Computed values

compound; method; remark; segregation energy referenced to the identical defect in bulk NiSi (negative values favor segregation) [eV]
diffusion of the pair of substitutional Ru and a vacancy on Ni sites along the (011) twin boundary in MnP-type NiSi; DFT (PBEsol); not checked against measurements; -0.32